Computed values

| compound | symmetry | theory | transition temperature T$_{c}$ calculated with μ* set to 0.10 [K] | transition temperature T$_{c}$ calculated with μ* set to 0.16 [K] |
|---|---|---|---|---|
| IrAl$_{3}$ | P6$_{3}$/mmc | r²SCAN | 3.1 | 1.3 |
| hexagonal divanadium nitride | - | r²SCAN | 2.2 | 0.50 |
| In2Ti5N3 | R-3m | r²SCAN | 5.0 | 1.7 |
| ZrPtCu$_{4}$ | F$\bar{4}$3m | PBEsol+SOC | 0.00 | 0.00 |
| MoSi2-type Hf$_{2}$Cu | I4/mmm | r²SCAN | 0.00 | 0.00 |
| SrRh$_{6}$SiAs$_{3}$ | P$\bar{6}$m2 | r²SCAN | 0.46 | 0.00 |
| BaPd$_{2}$P$_{4}$ | I4/mmm | r²SCAN | 0.44 | 0.00 |
| HfZrC2 | P4/mmm | PBEsol+SOC | 0.00 | 0.00 |